DFT results

compound & symmetry & case & theory & remark & result \\
\hline
H interstitial in amorphous Ga-Zn-O (Ga:Zn = 1:5) & - & sample #1 (150 atoms), Fermi level at the CBM, relative to ½H$_{2}$ & HISS & a learned potential made the glass; not checked against measurements & formation energy E^f[X^q] of the lowest-energy site, q = +1 -0.57 eV; energy of formation at the most favourable site (charge -1, only the hydride included at -1) -0.41 eV \\
aqueous species B(OH)$_{2}$–OPO(OH)$_{2}$ & - & before reaction begins at the bond denoted by the dash & B3LYP-D4/C-PCM & - & r(B–O_leaving) 1.401 Å \\
a shorted capacitor of wurtzite AlN (0001) between SrO-ended SrRuO3(001) electrodes & - & 8 cation planes thick, cubic perovskite SrRuO3 strained to fit the film, abrupt single-domain model & r2SCAN+rVV10 & this method missed its lab check; an electrode reconstructed; carriers spilled into the film in r2SCAN+rVV10, so barriers and fields reflect a pinned band edge, not the interface; includes any change in the interface's bonding & change in electron Schottky barrier height on polarization reversal (P away from minus toward the electrode) 4.97 eV; change in electron Schottky barrier height on polarization reversal, scaled to a thick film (P away from minus toward the electrode) 6.45 eV; effective screening length 0.211 Å \\
reaction Ge(SiH$_{3}$)(g) + e⁻ → Ge(g) + SiH$_{3}$⁺(g) + 2e⁻ & - & - & r2SCAN-D4//ωB97X-D3(BJ) & not checked against measurements; an atom's spin-orbit lowering may be too small & thermodynamic threshold (T = 0 K) 10.64 eV \\
reaction 8 Mo(s) + (CH3)2NNH2(g) → 2 Mo2C(s) + 2 Mo2N(s) + 4 H2(g) & - & - & r2SCAN+rVV10//rev-vdW-DF2 & not checked against measurements & ZPE-uncorrected reaction energy (electronic energies only) -2.55 eV; Gibbs free energy change at 200 °C for gaseous reactants and products each at 1 bar -5.09 eV; Gibbs free energy change at 300 °C for gaseous reactants and products each at 1 bar -5.43 eV; Gibbs free energy change at 400 °C for gaseous reactants and products each at 1 bar -5.77 eV \\
HBr on an a-SiO$_{2}$ surface with an OH density of 4.1 nm⁻² & - & adsorbed as the whole molecule, 0.69 per square nanometre & r2SCAN+rVV10 & one small patch, and a learned potential made the glass; the surface is metastable, as it has a lower form & Bader charge on the adsorbate (net, positive for electron loss) -0.03 e; adsorption-induced vacuum level shift 0.26 eV \\
Au adatom on free-standing 1L 1H-MoTe$_{2}$ with one V_Mo point defect & - & - & RPBE on r2SCAN+rVV10 geometries & not checked against measurements; a trap on the path costs more to leave; leaving the opening costs more & trans-sheet penetration energy barrier measured from the as-landed position 0.58 eV \\
an As dangling bond (backed by one As, one Ga and one In) with S in place of the As near the interface of Al2O3 on As-terminated In0.5Ga0.5As(001) & - & 0.9 Å into the In0.5Ga0.5As from interface 1, the upper As-terminated (001) face of In0.5Ga0.5As against Al2O3 & HSE06 & one site in one model; a metastable level; includes a wider rearrangement of the stack; this method missed its lab check & (-1/-2) charge transition level above the VBM of In$_{0.5}$Ga$_{0.5}$As 0.00 eV \\
gaseous MnH2 & - & name: manganese dihydride & ωB97M-V//ωB97X-D3(BJ) & - & cation relaxation energy (E$_{rearranged}$ − E$_{neutral}$ geometry) -1.69 eV; negative-ion energy change on relaxing from the neutral's geometry 0.00 eV \\
hydrogen-terminated silicon (111) with one Si-H bond per top-layer atom & - & etch step (*Si)3Si(NH2) + HF(g) → (*Si)2SiF(NH2) + *SiH (HF breaking the Si-Si back bond), computational cell spanning 1.15 nm² in the surface plane & RPBE//r2SCAN+rVV10 & not checked against measurements & reactant adsorption energy (negative if bound) -0.30 eV; reaction energy ΔE$_{r}$ (product relative to isolated reactants) 0.13 eV \\
SiF(SiH$_{3}$)$_{3}$ + H$_{2}$O → HF + Si(OH)(SiH$_{3}$)$_{3}$ (in water) & - & in pure water, 1 M undissociated molecules, continuum solvation only & r2SCAN-D4/SMD//B3LYP-D4 & checked against only a few measurements; the continuum hydrates HF too weakly & Δ$_{r}$G(25 °C) 32.1 kJ/mol \\
gaseous AlC12H25N2, the monomer of Al2(C8H15N2)2(Et)4 (C8H15N2 has SMILES CCC(C)N=C1CCC[N-]1) & - & from the crystal with space group P21/c, 2 formula units per primitive cell & rev-vdW-DF2 & - & total dipole moment 3.54 D \\
monoclinic HfO2 & P21/c & N on O's site, on the O site with 4 Hf neighbours at a mean 2.20 Å, net spin 1 μB at charge 0 and 0 μB at charge -1, in a metastable form at charge 0 & HSE06 & one charge is never the lowest (negative U); the host also self-traps holes; such barriers missed their lab check, and real ones can be far lower & hole capture barrier from Marcus theory (initial charge state -1) 0.01 eV \\
a-InGaZnO$_{4}$ with 6.9 OH/nm² & - & reaction O-H* + ZnEt2 → O-ZnEt* + C2H6 (first ligand exchange), cell cross-section 1.16 nm² parallel to the surface & transition-state theory on ωB97M-V//r2SCAN+rVV10 & r2SCAN+rVV10 missed its lab check on barriers; one patch of a glass that a learned potential made & lg(k/s⁻¹), adsorbed state → TS, at 100 °C 4.6; lg(k/s⁻¹), adsorbed state → TS, at 200 °C 6.3; lg(k/s⁻¹), adsorbed state → TS, at 300 °C 7.4; lg(k/s⁻¹), adsorbed state → TS, at 400 °C 8.2 \\
BH$_{2}$OC(CH$_{3}$)(CHC(CH$_{3}$)(O))(a) → BHOC(CH$_{3}$)(CHC(CH$_{3}$)(O))(a) + H(a) on ruthenium(10-15) & - & - & r2SCAN+rVV10//rev-vdW-DF2 & the same calculation in rev-vdW-DF2 missed its lab check & reaction barrier measured from the adsorbed reactant 0.08 eV; E$_{TS}$ relative to the gas-phase reactant -3.53 eV \\
organosilicate glass (SiCOH) with two methyl groups to three Si (modelled as Si27C18O45H54) & - & one Xe atom, at one cell's bottleneck, centred 1.74 Å from the nearest atom of the undisturbed glass, closest contact Xe to H 2.88 Å & r2SCAN+rVV10 & not checked against measurements; the glass is a bond-switching model; the top is approximate, as no saddle converged & bottleneck energy of the easiest permeation path through the glass, relative to the permeant in vacuum 0.15 eV; activation energy for diffusion, from the most stable site to the top of the easiest path through the glass 0.44 eV; ZPVE contribution to the permeation energy barrier 0.01 eV \\
the aqueous cleavage of the Si-O bond of Si(OH)2-O in the ring Si(OH)2O(Si(OH)2O)2 (a cluster model of strained SiO2) by acid hydrolysis with H3O⁺ & - & 3 further explicit waters, etchant at 1 mol/L, associative path & ωB97M-V/SMD//B3LYP-D4 & this method missed its lab check; the change with temperature is unreliable; probably too high, as the hydronium must stay beside the bond & maximum Gibbs energy rise from the reactants or any minimum to a later transition state at 80 °C 100.5 kJ/mol; lg(k/s⁻¹) per bond from Eyring theory at 80 °C and c(etchant) = 1 mol/L -2.0; maximum Gibbs energy rise from the reactants or any minimum to a later transition state at 160 °C 118.0 kJ/mol; lg(k/s⁻¹) per bond from Eyring theory at 160 °C and c(etchant) = 1 mol/L -1.3 \\
nickel monoaluminide & Pm-3m, #221 & substitutional vanadium impurity at the nickel site & PBEsol + defect scattering theory & not checked against measurements; the functionals differ widely & dilute-limit defect resistivity per at.% 13.1 μΩ cm per at.% \\
amorphous In-Ga-Zn-O (In:Ga:Zn = 3:2:1) & - & In atom (bonded to 5 O; to 6 O without the defect; 2.38 Å from the defect) at an O vacancy (charge +2; the missing O was bonded to 3 In and 1 Ga; nearest metals Ga at 2.1 Å, In at 2.3 Å, In at 2.4 Å, In at 2.8 Å and Zn at 2.9 Å) & LAK on r2SCAN geometries & such values missed their lab check, which had only other elements; a learned potential made the glass; includes a lasting rearrangement of the glass & ¹¹⁵In quadrupolar coupling constant C_Q 204 MHz \\
6R-CaSi2 & R-3m & (10-11) top surface, current in that plane and perpendicular to [-12-10], single crystal with fully diffuse surfaces & r2SCAN + a Boltzmann size-effect model & not checked against measurements; its bulk resistivity comes from a calculation that missed its lab check & 295 K resistivity of a 5 nm-thick film 74.6 μΩ-cm; 295 K resistivity of a 10 nm-thick film 51.7 μΩ-cm; 295 K resistivity of a 20 nm-thick film 39.3 μΩ-cm \\
aluminum nitride & P6$_{3}$mc, #186 & (0001) I2 intrinsic stacking fault, 2% in-plane biaxial compression, periodic images 50 Å apart & HSE06 on r2SCAN geometries & not checked against measurements & calculated bandgap narrowing 0.844 eV; VBM shift relative to the perfect crystal 0.137 eV; E$_{CBM}$ − E$_{CBM}$(perfect crystal) -0.707 eV; calculated bandgap of the fault-free crystal 5.986 eV \\
a-Al$_{2}$O$_{3}$ (7.2 OH/nm²) & - & inhibitor layer of acetylacetone (enol) (bound by Hacac + OH* → C5H7O2* + H2O), cell footprint 1.11 nm² & HSE06-D3(BJ)//r2SCAN+rVV10 & r2SCAN+rVV10 missed its lab check on layers' densities and losses; one patch of a glass that a learned potential made; the slab has a lower form & saturation density of molecules, until sites are exhausted or further molecules bind over 0.8 eV more weakly than the first 2.7 molecules per nm² \\
amorphous Ta2O5 with 4.7 OH per nm² & - & reaction [C4H12NSi]* + Ru(tmm)(CO)3 → [C4H12NSi]Ru(tmm)(CO)2* + CO (Ru(tmm)(CO)3 = tricarbonyl(trimethylenemethane)ruthenium) at a full inhibitor layer of bis(dimethylamino)dimethylsilane (bound by SiMe2(NMe2)2 + H* → SiC4H12N* + C2H7N; 3.1 per nm²), 1.27 nm² cell & rev-vdW-DF2//r2SCAN+rVV10 & not checked against measurements; one patch of a glass that a learned potential made; the slab has a lower form & reaction energy from the separated reactants to the adsorbed products 1.01 eV; reaction energy from the separated reactants to the separated products 1.19 eV \\
copper & Fm-3m, #225 & substitutional Ag-F pair (both on Cu sites), cell with 108 lattice sites, actual separation 4.14 Å, nominal site separation 4.37 Å, 2 mutual host neighbours & PBEsol on rescaled r2SCAN geometries & the same calculation in r2SCAN missed its lab check on indium's pairs in Cu and Ag & E$_{b}$ (positive if bound) -0.001 eV \\
the aqueous reaction HCl + InCl2(NH2)(H2O) → NH3 + InCl3(H2O) & - & undissociated molecules at 1 mol/L in pure water, no explicit solvent & ωB97M-V/SMD//B3LYP-D4 & checked against only a few measurements & Δ$_{r}$G(25 °C) -38.1 kJ/mol; electronic energy change of the reaction -42.4 kJ/mol \\
CH3CHCH2 adsorbed on Ni-terminated δ-Ni2Si(100) (axes b < a < c) & - & - & detailed balance with unit sticking on optB88-vdW//rev-vdW-DF2 & the same calculation in rev-vdW-DF2 missed its lab check on binding energies & log10 k$_{des}$(200 °C) in s⁻¹ 3.1; log10 k$_{des}$(300 °C) in s⁻¹ 5.5; log10 k$_{des}$(400 °C) in s⁻¹ 7.1 \\
amorphous In-Ga-Zn oxide (In:Ga:Zn = 1:3:2) & - & O atom (bonded to 3 Ga at 1.85 to 1.94 Å), defect-free, quenched sample 5 & LAK on r2SCAN geometries & such values missed their lab check; a learned potential made the glass & C_Q (e²qQ/h) of ¹⁷O 4.67 MHz \\
copper dialuminide & I4/mcm, #140 & Cl$_\text{i}$ defect & r2SCAN + defect scattering theory & not checked against measurements & average residual resistivity per at.% over crystal directions, dilute limit 13.0 μΩ cm per at.%; specific residual resistivity along the a axis (dilute limit) 13.7 μΩ cm per at.%; c-axis residual resistivity per atomic percent in the dilute limit 11.6 μΩ cm per at.% \\
Mo 3-mer on monolayer hexagonal BN & - & adsorbed without reacting with the surface & rev-vdW-DF2 & the same calculation in r2SCAN+rVV10 missed its lab check & energy of the heaped or upright form less the flat-lying form 0.34 eV \\
gas-phase dissociative ionization e⁻ + Nb(NtBu)(NEt2)3 → Nb(NtBu)(NEt2)2 + NEt2⁺ (rearranged) + 2 e⁻ & - & - & r2SCAN-D4//ωB97X-D3(BJ) & not checked against measurements & thermodynamic threshold (T = 0 K) 8.59 eV \\
beta-Si$_{3}$N$_{4}$ (0001) surface bearing 6.0 NH$_{2}$ and 6.0 NH per nm² & - & etch step (*N)SiF3 + PF5(g) → *N(PF4) + SiF4(g) (PF5 breaking the last Si-N back bond; once the site has reacted with 2 HF; the site also has a dative bond), simulation cell with a 1.50 nm² cross-section parallel to the surface & ωB97M-V//r2SCAN+rVV10 & r2SCAN+rVV10 missed its lab check on barriers; a higher saddle may lie on the way; other bonds change too; the by-product is still bonded; the reference surface relaxed to a lower form & energy barrier of the back reaction from the adsorbed products 1.36 eV \\
the reaction Ir(CH2CHCHCH2)Cp(g) + 81/8 O2(g) → Ir(s) + 9 CO2(g) + 13/4 H2(g) + 9/4 H2O(g) & - & - & ωB97M-V with measured sublimation enthalpies & this method missed its lab check & heat of reaction at 298 K (ΔH) -44.05 eV \\